loss of one Br atom from adsorbed MoBr2 to the surface, forming MoBr* and Br*, on Si-terminated Mo5Si3(110)
functional: rev-vdW-DF2
Mo-Br separation at the saddle point for the dissociating bond: 3.88 angstrom
modulus of the imaginary harmonic frequency of the transition structure on a rigid slab: 41 cm^-1
net Bader charge on the adsorbate in the activated complex: -0.78 e
E_ZPE(TS) − E_ZPE(IS): -0.01 eV